| crystal | symmetry | functional | remark | ΔH_f [eV atom⁻¹] |
|---|---|---|---|---|
| Fe₂CoPtB₂ | Fmm2, orthorhombic | r2SCAN | doubtful: it includes the strain energy of another functional's geometry | -0.11 |